First-principles data

α-cristobalite SiO₂(101) slab bearing 4.9 single silanols (≡Si-OH) per square nanometer of surface, band of the O-H stretch of weakly hydrogen-bonded OH bonded to Si (the higher in wavenumber of 2 such; 2 modes per cell) at the reacting site before the step O-H* + Hf(MeCp)2Me(OMe) → O-Hf(MeCp)Me(OMe)* + MeCpH, 1.6 nm² per periodic cell by r²SCAN+rVV10 (remark: such values missed their lab check in r2SCAN+rVV10) → harmonic wavenumber (intensity-weighted mean) 3773 cm-1, harmonic wavenumber with D in place of H 2747 cm-1
W(110) (clean), band of the antisymmetric Mo-F stretch of F bonded to Mo and W (mixed with the W-F stretch of F bonded to Mo and W; 2 modes per cell) at the reacting site after the step MoF6 → MoF5* + F*, 1.1 nm² per periodic cell by r²SCAN+rVV10 (remark: such values missed their lab check in r2SCAN+rVV10; the product may have lower forms) → harmonic wavenumber (intensity-weighted mean) 484 cm-1
amorphous InGaZnO₄ with 6.9 OH/nm², band of the O-H stretch of OH bonded to Ga (one mode per cell) at the reacting site after the step O-SiH3* + H2O → O-SiH2(OH)* + H2 (earlier: SiH3(NiPr2) binds at O-H and loses NiPr2 as HNiPr2), 1.2 nm² per periodic cell by r²SCAN+rVV10 (remark: such values missed their lab check in r2SCAN+rVV10; one small patch, and a learned potential made the glass; the product may have lower forms) → harmonic wavenumber 3800 cm-1, anharmonic wavenumber (Morse estimate) 3614 cm-1, harmonic wavenumber with D in place of H 2766 cm-1
bare Ru(0001), band of the antisymmetric C-H stretch of CH2 bonded to C and Ru (one mode per cell) at the reacting site after the step Pt(MeCp)Me3 → C9H15Pt* + H* (Pt(MeCp)Me3 dissociates at a C-H bond of the ring's methyl), 1.0 nm² cell by DFT-PBEsol (remark: such values missed their lab check in r2SCAN+rVV10; the product may have lower forms) → harmonic wavenumber 3058 cm-1
Ir(111) (clean), gain peak (mostly the antisymmetric C-H stretch of CH3 bonded to Pt) in the infrared difference spectrum (after less before, reacting groups only, field normal to the surface, 20 cm-1 line width) of the step Pt(MeCp)Me3 → C9H15Pt* + H* (Pt(MeCp)Me3 dissociates at a C-H bond of the ring's methyl), 1.0 nm² per periodic cell by r²SCAN+rVV10 (remark: such values missed their lab check in r2SCAN+rVV10; the product may have lower forms) → harmonic wavenumber 3131 cm-1
hydrogen-terminated silicon (100)-(2×1) with one hydrogen atom at each end of every dimer, band of the skeletal bend at CH bonded to two C and Si (mixed with the skeletal bend at CH bonded to two C; the higher in wavenumber of 2 such; one mode per cell) at the reacting site after the step Si-H* + CoCp2 → Si-C5H5* + CoH(C5H5), 1.2 nm² per periodic cell by rev-vdW-DF2 (remark: the product may have lower forms) → harmonic wavenumber 817 cm-1
β-Si₃N₄(0001) with NH₂ and NH coverages of 6.0 and 6.0 nm⁻², band of the rock of NH2 bonded to Si (3 modes per cell) at the reacting site before the step N-H* + SiPh(OMe)3 → N-SiPh(OMe)2* + MeOH, 1.5 nm² per periodic cell by r²SCAN+rVV10 (remark: such values missed their lab check in r2SCAN+rVV10) → harmonic wavenumber (intensity-weighted mean) 875 cm-1, harmonic wavenumber with D in place of H 697 cm-1
(101̄0) face of GaN whose topmost Ga atoms each carry one NH₂ and whose topmost N atoms each carry one H, band of the antisymmetric N-H stretch of weakly hydrogen-bonded NH2 bonded to Ga (2 modes per cell) at the reacting site before the step N-H* + SiMe3(NMe2) → N-SiMe3* + HNMe2, 1.0 nm² per periodic cell by DFT-PBEsol → harmonic wavenumber (intensity-weighted mean) 3434 cm-1
zinc-blende InP [F-43m], Si on P's site, charge -1, Td symmetry, local vibrational mode: the only one, 3-fold degenerate by DFT-r2SCAN → harmonic wavenumber 364 cm-1, harmonic wavenumber (64-site cell, one k-point) 368 cm-1, harmonic wavenumber (³⁰Si in place of ²⁸Si at the defect's Si) 356 cm-1
hexagonal lanthanum oxide [P3̄m1], vacancy–silicon defect pair (V_La–Si_La), charge -2, C1 but nearly Cs symmetry, local vibrational mode: the highest of 5, mainly a stretch of O-Si by PBEsol at r²SCAN's lattice (remark: its lab check passed, but had no case like this) → harmonic wavenumber 849 cm-1
Ge(100)-(2×1), with one H on each dimer atom, band of the twist of CH2 bonded to C and N (one mode per cell) at the reacting site after the step Ge-H* + Hf(NEtMe)4 → Ge-NEtMe* + HfH(NEtMe)3, 1.3 nm² cell by rev-vdW-DF2 (remark: the product may have lower forms) → harmonic wavenumber 1282 cm-1
Mo(110) (clean), loss peak (mostly the umbrella of CH3 bonded to Si) in the infrared difference spectrum (after less before, reacting groups only, field normal to the surface, 20 cm-1 line width) of the step F* + SiMe3* → SiMe3F (earlier: SiMe3F dissociates at its bond to F), 1.1 nm² per periodic cell by r²SCAN+rVV10 (remark: such values missed their lab check in r2SCAN+rVV10; the product may have lower forms) → harmonic wavenumber 1240 cm-1